Calculated properties

HI* → H* + I* on CH2CHCH2-precovered Rh(111) (3.0 CH2CHCH2/nm²), periodic surface cell of 1.01 square nanometres by rev-vdW-DF2 (remark: this method missed its lab check on clean surfaces' barriers; an adsorbed state may be short-lived; the saddle is mainly another motion than the bond's breaking) => activation barrier from the adsorbed reactant 0.12 eV
gallium monoarsenide, substitutional Ti on the Ga site (Ti_Ga), defect conc. 1E20/cm3, q = -1, 2 unpaired e⁻, excl. free-carrier scattering by HSE06 (partly with r2SCAN force constants) + T-matrix and Boltzmann transport (remark: the same calculation in r2SCAN missed its lab check on dopants that give free carriers; the defect's scattering is probably a little low; leaves out scattering by the defect's spin or reorientation; from a small supercell, whose images affect the defect strongly) => lattice thermal conductivity at 200 K 43.6 W/(m K), lattice thermal conductivity at 400 K 24.0 W/(m K), lattice thermal conductivity at 600 K 16.4 W/(m K)
SiHCl3/fluorinated rutile-SnO2(110) (F_t 4.7 nm⁻², F_br 4.7 nm⁻²), coverage 0.78 per nm², reacted: split into SiF2Cl2 (with F2 from the surface, unbound) and HCl (unbound), 1 Si-H and 1 Si-Cl bonds opened and 1 Cl-H bond formed by RPBE-D3//r2SCAN+rVV10 (remark: not checked against measurements; electrons probably enter the slab's conduction band, so it's sensitive to the cell and method; depends on the slab's thickness; other products may be lower) => reactive adsorption energy from the gas (negative if exothermic) -1.60 eV
zincblende boron monoarsenide, substitutional Mo on the B site (Mo_B), zero net charge, N↑ − N↓ = 1 by r2SCAN (remark: rough, as its electronic state depends on the k-points) => on-site force constant of Mo (softest direction) 23.1 eV/Å², on-site force constant of Mo (intermediate direction) 23.7 eV/Å², on-site force constant of Mo (stiffest direction) 23.8 eV/Å²
zinc monoxide, complex formed by substitutional Ga on the Zn site and the O vacancy (Ga_Zn–V_O), spin magnetic moments of 1 and 0 μB in charge states +2 and +1, respectively by r2SCAN (remark: one charge is never the lowest (negative U); the pair isn't bound at some charges; one charge would lose its carrier to a band) => mass-weighted displacement ΔQ between the charge states (+2/+1) 6.10 amu^½ Å, largest displacement of an atom between the charge states (+2/+1) 0.43 Å
ferroelectric orthorhombic hafnium(IV) oxide, complex formed by substitutional Ti on the Hf site and H in an interstitial position (Ti_Hf–H_i), charge state +1, C1 symmetry by r2SCAN => bond length H-O (at the defect) 0.977 Å, distance H···O (to the nearest acceptor that the defect's H faces) 1.81 Å, net spin moment 0 μB
tetragonal P42/nmc Hf0.5Zr0.5O2 with Mg and W substituting 6.25% and 6.25% of the cations, respectively, σ = 0, single SQS configuration, Hf14Zr14Mg2W2O64 by LDA (remark: the same calculation in r2SCAN+rVV10 missed its lab check; the tetragonal cell is distorted, and is tetragonal only on average) => mean static permittivity (at fixed strain) 42.0, lowest principal static permittivity (at fixed strain) 20.5, middle principal static permittivity (at fixed strain) 45.5, highest principal static permittivity (at fixed strain) 60.0
trigonal tantalum heminitride (P-31m), substitutional Sc on the Ta site (Sc_Ta) by r2SCAN => Bader charge of Sc 1.50 e, magnetic moment of Sc 0 μB, relaxation volume 1.4 Å³, shortest Sc-N distance 2.19 Å